First-principles data

compound	case	method	shortest adsorbate-to-substrate Rh–Al bond distance [Å]	minimum Rh(ads)-Rh(surf) bond distance [Å]	shortest adsorbate-to-substrate O–Al bond distance [Å]	shortest adsorbate-to-substrate O–Rh bond distance [Å]	shortest adsorbate-to-substrate C–Rh bond distance [Å]	longest C–C bond in the adsorbed species [Å]
Rh(CH3C(O)CC(CH3)O)(acac) adsorbed on Al/Rh-terminated RhAl(110)	acac: acetylacetonate	rev-vdW-DF2	2.40	2.71	1.87	2.32	2.13	1.51